First-principles data

crystal & symmetry & case & functional & remark & conduction-band effective mass [m_e] \\
\hline
Cd1 O6 Sn4 Zn1 & Cm & -0.75% biaxial strain in the (010) plane & DFT-PBE & - & 0.77 \\
Mo3 Se2 Te6 W1 & Imm2 & - & r²SCAN+rVV10 & - & 0.76 \\
Ge1 Se1 Sn2 Te2 & P3m1 & +4.5% shear strain between [1-100] and [0001] & DFT-PBE & doubtful: the gap is so narrow that the bands may be inverted & 0.21 \\
O8 Si3 Ti1 & C2/m & +2.25% biaxial strain in the (010) plane, other dimensions held & DFT (LDA) & doubtful & 2.14 \\